{"formula": "Mg4CdZnO6", "sg": "P-3m1, trigonal", "xc": "SevenNet-0 (machine-learned potential)", "compression modulus [GPa]": 151}
{"formula": "YGa2AlN4", "sg": "Pm, monoclinic", "case": "(001) plane strained biaxially by -0.8%", "xc": "DFT (LDA)", "strain energy per atom [meV/atom]": 1.400, "average in-plane stress (tensile positive) [GPa]": -2.178}
{"formula": "SrYCo4C4", "sg": "F222, orthorhombic", "case": "(001) plane strained biaxially by -3%", "xc": "DFT-PBEsol", "lattice parameter a [Å]": 5.628, "b [Å]": 8.376, "lattice constant c [Å]": 9.261, "mass density [g/cm^3]": 7.004, "mean nearest-neighbour (NN) spacing [Å]": 2.037, "shortest C–neighbor distance in the first coordination shell [Å]": 1.868}
{"formula": "VNbO4", "sg": "P21, monoclinic", "xc": "DFT (r2SCAN)", "total magnetic moment per atom [Bohr magnetons per atom]": 0.33}
{"formula": "PtNi3Si4", "sg": "Pm, monoclinic", "xc": "DFT-PBE", "mean Pt-site bond distance (CN = 10) [Å]": 2.593}
{"formula": "ordered In0.5Ga0.5Se", "sg": "R3m, rhombohedral", "xc": "vdW-DF-cx", "lowest optical-branch frequency at the BZ center (negative for an imaginary mode) [cm-1]": 46.49}
{"formula": "NiAgCuAl", "sg": "F-43m, cubic", "xc": "MS2", "atomic volume [Å3/atom]": 13.0}
{"formula": "GeSiO4", "sg": "I-4", "xc": "MACE-MPA-0+D3(BJ) (machine-learned potential)", "atomic volume [Å3/atom]": 15.4}
{"formula": "HgS", "sg": "I4/mmm, tetragonal", "xc": "DFT (r2SCAN)", "near-Fermi-level density of states (DOS, window half-width ≈ 0.4 eV) [states/eV per atom]": 0.321}
{"formula": "TiSiC2", "sg": "P3m1, trigonal", "case": "P3m1 ordered phase, 12% dissimilar pairs", "xc": "MACE-MPA-0 (machine-learned potential)", "atomic volume [Å3/atom]": 11.9}
{"formula": "BaSrIn2O5", "sg": "Cc, monoclinic", "xc": "HSE06@PBE", "calculated bandgap [eV]": 2.22}
{"formula": "Ni2Ag3Cu2Ga", "sg": "Pmmm", "xc": "DFT-PBEsol", "D(EF) [states/eV per atom]": 0.287}